r2SCAN meta-GGA predicts that the (10-10) facet of hexagonal close-packed Y (6.2 Å film) (remark: doubtful: it includes the strain energy of another functional's geometry) has a surface energy of 0.99 J m⁻².

SevenNet-0+D3(BJ) (machine-learned potential) gives a neutral Ba vacancy in Ba2ZnGe2O7 (P-421m) (24-atom cell, from the pure elements) a ΔE_f of 9.87 eV.